Calculated properties

Formula  Symmetry  System  Theory  Remark  Result
beta-Ga2O3  -  sulfur–zinc complex (S_O–Zn_Ga), defect charge +3, Ga site with CN = 6 and O site with CN = 4, C1 (pseudo-Cs) symmetry  r²SCAN  -  average distance between the defect S atom and 2 neighboring O atoms 1.579 Å; net integrated spin magnetization 0 Bohr magnetons
monoclinic ZrO2  -  carbon–fluorine complex (C_O–F_O), charge 0, spin 1/2, on the O site with 4 Zr at a mean 2.21 Å and the O site with 3 Zr at a mean 2.09 Å, about C1 symmetry, nucleus: Zr with 6 O at 2.07 to 2.33 Å and 1 C at 2.20 Å, 2.2 Å from the atom with the most spin  PBEsol on HSE06 geometries  this charge is never the stable one; the isotropic part lacks core polarization  anisotropic component (A∥ − A_iso)/2 of the ⁹¹Zr hyperfine tensor -3.46 MHz
gaseous BMe(PH3)  -  name: methyl(phosphine)boron  binary-encounter-Bethe (BEB) theory on G0W0 levels//ωB97X-D3(BJ)  not checked against measurements; a ground state's spin is unsure  incident electron energy at maximum ionization cross section 60 eV
fluorinated α-Al2O3 (0001) surface with an F coverage of 10.2 nm⁻²  -  reaction Al(OH)* + F* + H2O(g) → Al(OH)2* + HF(g) at a top Al atom (originally bonded to 3 F and 3 O), on a reconstructed surface, cell area 1.37 nm²  rev-vdW-DF2//r2SCAN+rVV10  not checked against measurements; the surface has many rebuilt forms, and lower ones may exist  energy change on ligand uptake 0.09 eV
the gas-phase abstraction SiH2I2 + SiCl3 → SiH2I + SiCl3I  -  -  ωB97X-D3(BJ)  -  ΔS‡ (298 K, 1 bar, doublet path, vs. separated reactants) -150.2 J/(mol K); zero-point vibrational energy contribution to the enthalpy of activation from separated reactants along the doublet path -1.8 kJ mol⁻¹
AlAs  F-43m, #216  Al primary knock-on atom (PKA), primary knock-on atom with 4 bonds to As, given 22.6 eV of kinetic energy along [-1 -0.72 0.65], 11° from head-on with a bonded neighbor, aimed 0.5 Å wide of the As atom 2.4 Å ahead, one 144-atom simulation at 0 K  r2SCAN molecular dynamics  -  t(E_pot,max) 148.1 fs; distance between the recoiling atom and its original site at the time of maximum PE 2.59 Å; shortest Al-Al interatomic distance in the supercell during the trajectory 2.09 Å; minimum Al–As pair separation r_min attained in the simulation box 1.49 Å; shortest As-As interatomic distance in the supercell during the trajectory 2.11 Å
the gas-phase oxidative addition Ru(PhEt) + Cl2 → Ru(PhEt)Cl2  -  PhEt: ethylbenzene  ωB97X-D3(BJ)  -  q(Ru) (Hirshfeld, product) 0.40 e
BAs:Ge (F-43m, [Ge] = 1.1×10²¹ cm⁻³, 3.12% of the B sublattice)  -  periodic dopants in charge state q = 0, undoped lattice parameters from r2SCAN, w/o SOC  HSE06 on r2SCAN geometries  not checked against measurements  VBM shift upon doping, with host-core alignment -0.027 eV; Bloch character retained by the valence band edge 99 %; Ge character at the top of the valence band 2.0 %; ΔE_CBM (doped minus undoped, host cores aligned) -0.131 eV; Bloch spectral weight of the CB edge 98 %; CBM weight on Ge 5.2 %
2H-MoS2  P6_3/mmc, #194  tantalum–hydrogen complex (Ta_Mo–H_i), 2H polytype, at the measured lattice, charge 0, C2v symmetry, local vibrational mode: the 3rd highest of 4  r²SCAN  -  deuterium isotopic shift Δν in the harmonic approximation (D substituted for the defect H) -195.8 cm^-1; harmonic frequency ratio r = ω(H)/ω(D) for deuterium substitution of the defect's hydrogen 1.375
the reaction SiH3Cl* → SiH3* + Cl* on Si-terminated CoSi2(111) precovered with 3.6 CO per nm²  -  1.12 nm² cell  harmonic transition-state theory on RPBE//rev-vdW-DF2  -  log₁₀(k_−1/s⁻¹), reverse step, per site with θ = 1 for each reacting adsorbate, T = 300 °C 1.1; log10(s_r) at 300 °C, with s_r the reactive sticking coefficient without blocking by the layer -15.2
S monomer on Rh(111)  -  -  GGA-PBEsol  -  d(ad–Rh), shortest, most stable site 2.24 Å; h_ad at the global-minimum site (zero at the clean surface's outermost atom) 1.67 Å; Bader charge in the ground-state adsorption site -0.22 e; abs(m_s) of the adatom from Hirshfeld partitioning, lowest-energy adsorption site 0.00 Bohr magnetons; hcp-site energy referenced to the fcc site 0.017 eV
Al monomer at an A step (square microfacet) on Os(0001)  -  -  transition-state theory on PBEsol with r2SCAN+rVV10's prefactor  the same calculation in r2SCAN+rVV10 missed its lab check on barriers  per-path rate constant for adatom hopping on the terrace at 25 °C 2.4e+09 s⁻¹; per-path rate constant for adatom hopping on the terrace at 100 °C 1.1e+10 s⁻¹; per-path rate constant for adatom hopping on the terrace at 250 °C 5.8e+10 s⁻¹; per-path rate constant for adatom hopping on the terrace at 400 °C 1.5e+11 s⁻¹
α-cristobalite SiO2(101) surface with 4.9 single silanol groups/nm²  -  reaction O-Zr(NEtMe)3* + NH2 → O-Zr(NEtMe)2(NMeCHMe)* + NH3 (hydrogen abstraction by a radical; following O-H* + Zr(NEtMe)4 → O-Zr(NEtMe)3* + HNEtMe; the grafted Zr is bonded to one O and one OH of the surface), A_cell = 1.63 nm²  RPBE//r2SCAN+rVV10  not checked against measurements; depends by tenths of an eV on whether the radical is hydrogen-bonded; depends on whether the radical takes a hydrogen bond; the saddle may be that of another motion  activation energy from the adsorbed state 0.00 eV; transition state energy E_TS referenced to the non-interacting reactants -0.13 eV; reverse activation energy relative to the adsorbed products 0.81 eV; effective activation barrier E_eff (maximum height of any state above any preceding state, desorption included) 0.00 eV
4H-SiC  P6_3mc, #186  silicon self-interstitial (Si_i), 4H polytype, charge +1, spin 1/2, about C1 symmetry, nucleus: C with 4 Si at 1.87 to 1.90 Å, 6.64 Å from the atom with the most spin  PBEsol on HSE06 geometries  this charge is never the stable one; probably depends on the cell's size; sensitive to the k-mesh; rough, as it's sensitive to the k-mesh  isotropic ¹³C hyperfine coupling constant 28.3 MHz; anisotropic ¹³C HFC A_aniso (A∥ = A_iso + 2A_aniso) -0.27 MHz
bare GaAs(110)  -  O atom (bonded to Ru, and to Ga of the surface; one of 2 alike) of intact adsorbed RuO4, coverage 0.74 per nm²  PBEsol ΔSCF on r2SCAN+rVV10 geometries  not checked against measurements; partly dissociated, with a bond stretched by over 18%; a bond of the surface opens  O 1s BE shift (reference: O attached to Ru in RuO4 vapor) -4.85 eV
gaseous TaCl4(hfac)  -  name: tetrachloro(hexafluoroacetylacetonato)tantalum  ωB97M-V//ωB97X-D3(BJ)  not checked against measurements  vertical ionization potential 10.45 eV; adiabatic ionization energy 9.83 eV; EA_vert 2.75 eV; adiabatic electron affinity EA_ad 3.37 eV; vertical electron detachment energy of the anion 3.97 eV
bixbyite Y2O3  -  calcium–hafnium complex (Ca_Y–Hf_Y), minimum-energy configuration at every charge state  r²SCAN  not checked against measurements  relaxation volume in charge state 0 -6.3 Å3; minimum dE_f/dε over defect orientations for biaxial tensile strain in the (001) plane, charge state 0 53 meV/%; maximum dE_f/dε over defect orientations for biaxial tensile strain in the (001) plane, charge state 0 67 meV/%; minimum ∂E_form/∂ε over orientations, uniaxial tension along [110] with lateral relaxation, charge state 0 4 meV/%; strain sensitivity of the defect formation energy under [110] uniaxial tensile stress, signed maximum over orientations (q = 0) 41 meV/%
monoclinic (P21/c) Hf0.5Zr0.5O2 with Al on 3.12% of the cation sites, Gd on 3.12% of the cation sites and compensating vacancies on 1.56% of the O sites  -  stress-free, one quasi-random Hf15Zr15AlGdO63 cell  r2SCAN+rVV10  -  Born effective charge Z* of Al (average) 3.35 e; Born effective charge Z* of Hf (average) 5.14 e; Born effective charge Z* of Zr (average) 5.22 e; Born effective charge Z* of Gd (average) 3.99 e; Born effective charge Z* of O (average) -2.58 e
the aqueous cleavage of the Si-N bond of Si(NH2)(OH)2-NHSiH3 (a cluster model of silicon nitride) by HO2⁻ (keeping its O-O bond)  -  3 further explicit waters, etchant at 1 mol/L, an alternative to the lowest path found, associative path  PBE0-D3(BJ)/SMD//B3LYP-D4  this method missed its lab check; ωB97M-V's Si-N barriers are far below those from measured etch rates  Gibbs free energy of activation ΔG‡ at 25 °C for the greatest climb from the reactants or any previously reached minimum 54.1 kJ mol⁻¹
Al3Sc  Pm-3m  randomly placed Zr atoms on Sc sites, 12.0 per 100 lattice sites, or 48% of the Sc sites, atoms at rest, averaged over directions  r2SCAN + Kubo-Greenwood on PBEsol geometries  the extrapolation to zero broadening is over 20% unsure  residual electrical resistivity 10.6 uOhm cm; residual resistivity per unit defect concentration 0.88 μΩ cm per % of sites
rhombohedral Bi2Se3  -  bismuth-site calcium (Ca_Bi)  r2SCAN+rVV10 with HSE06 band edges + a hydrogenic model with r2SCAN's band mass  spin-orbit coupling matters here, and is left out; this method missed its lab check  acceptor level (0/−1) above E_v 0.00 eV; acceptor level (0/−1) below E_c 0.81 eV
the reaction NiCp(NO)* → Ni(Cp)* + NO* on Ni/Si-terminated NiSi(111) precovered with 2.6 Si per nm²  -  1.16 nm² cell  harmonic transition-state theory on optB88-vdW//rev-vdW-DF2  the same calculation in rev-vdW-DF2 missed its lab check on clean surfaces' barriers; may be too fast, as any rise to the separated fragments isn't counted  base-10 logarithm of the reactive sticking coefficient at 300 °C 0.0
bare MgO(100)  -  C atom (in C2H6Al; bonded to 3 H and Al; one of 2 alike) of the adsorbed product of the step AlMe3 → AlMe2* + Me*, coverage 0.71 per nm²  r2SCAN+rVV10  the product may have lower forms  shortest C–H bond 1.09 Å; largest bonded C–H distance 1.10 Å; d(C–Al) 1.96 Å; perpendicular height above the outermost heavy atom of the adsorbate-free substrate 2.6 Å
reaction of the HF2⁻ anion with Hf(OH)3–OHf(OH)3 (model compound for HfO2) that cleaves the Hf–O linkage in water  -  no additional explicit H2O molecules, 1 mol/L etchant, path in which the incoming group first binds to the metal  r2SCAN-D4/SMD//B3LYP-D4  this method missed its lab check; includes the metal's uptake of water; the metal may hold too few waters; with so few waters the separated reactants lie too high, so the etchant seems too reactive; forms with a further bridge, which can be much lower, were left out  ΔG of TS2 vs. separated reactants (Hf–F formation, 25 °C) -45.9 kJ mol⁻¹; second-intermediate free energy referenced to the free reactants (bond not yet broken, entering group other than water bonded to the metal, 25 °C) -120.7 kJ mol⁻¹; G(TS3, H transfer) − G(isolated reactants) at 25 °C -75.8 kJ mol⁻¹
GaN  -  silicon–nitrogen complex (Si_Ga–N_i), charge +1, Cs symmetry, local vibrational mode: the 11th highest of 11, in a phonon gap  r²SCAN  its lab check passed, but had no case like this  harmonic frequency 377 cm^-1; harmonic frequency ω with nitrogen-15 substituted for the defect's nitrogen-14 atom 376 cm^-1; ω_harm (defect ²⁸Si → ³⁰Si) 375 cm^-1
cubic diamond (C)  -  aluminum–boron complex (Al_C–B_C), charge +1, spin 1/2, about Cs symmetry, nucleus: C with 4 C at 1.53 to 1.54 Å, 2.37 Å from the atom with the most spin, mean of 2 alike  HSE  probably depends on the cell's size  isotropic ¹³C hyperfine coupling constant 10.6 MHz; anisotropic ¹³C HFC A_aniso (A∥ = A_iso + 2A_aniso) 5.12 MHz; Voronoi spin population of the atom 0.034 electrons; s-orbital spin population in the atom's PAW sphere 0.002 electrons; local p-channel spin population (PAW-sphere projection) 0.025 electrons
reaction MoH2Cp2* → MoH2(cyclo[CCHCHCHCH])(Cp)* + H* on Mo/N-terminated β-Mo2N(001)  -  -  harmonic transition-state theory on r2SCAN+rVV10//rev-vdW-DF2  the same calculation in rev-vdW-DF2 missed its lab check on barriers; an adsorbate's ring lies on the surface, and has nearly left its metal; it probably has a faster way to split  log10 of the forward rate coefficient in s⁻¹ at 200 °C 8.2; log10 of the forward rate coefficient in s⁻¹ at 300 °C 9.0; log10 of the forward rate coefficient in s⁻¹ at 400 °C 9.5; log₁₀(k_−1/s⁻¹), reverse step, per site with θ = 1 for each reacting adsorbate, T = 300 °C 5.3
one Fe adatom at the triangular-microfaceted B step of the Ir(111) surface  -  -  r2SCAN+rVV10  this method missed its lab check on metal adatoms; the program warned about an electronic state  step-foot adsorption energy, E_ads = E(slab+atom) − E(slab) − E(atom) -5.408 eV
the reaction SiH2I2* → SiH2I* + I* on Si-terminated NiSi2(111) precovered with 6.1 I per nm²  -  1.15 nm² cell  RPBE//rev-vdW-DF2  it binds differently on the clean surface  transition-state energy relative to that on the clean surface, both referenced to the gas phase 1.21 eV
zinc- and zirconium-codoped wurtzite GaN, with 16.7% and 16.7% of cation sites occupied, respectively  -  (0001) film, biaxial strain ε = -2%, one Ga32Zn8Zr8N48 quasirandom cell, lowest-lying unconstrained +P to −P path found, 48 f.u.  HSE06 on r2SCAN+rVV10 geometries  not checked against measurements  barrier height for polarization switching 92.8 meV per formula unit
m-HfO2  -  lanthanum–nitrogen complex (La_Hf–N_O), charge -1, spin 1/2, on the O site with 4 Hf at a mean 2.20 Å, about C1 symmetry, nucleus: La with 6 O at 2.23 to 2.44 Å and 1 N at 2.42 Å, part of the defect, 2.42 Å from the atom with the most spin  PBEsol on HSE06 geometries  this charge is never the stable one  Voronoi spin population of the atom 0.057 electrons
bare NiAl(110)  -  ordered monolayer of the thiol C6H6S (R-SH → RS* + ½ H2, R = phenyl)  rev-vdW-DF2  this kind of calculation missed its lab check  preferred areal density based on per-molecule energy (3.46 versus 4.33) 3.46 molecules/nm²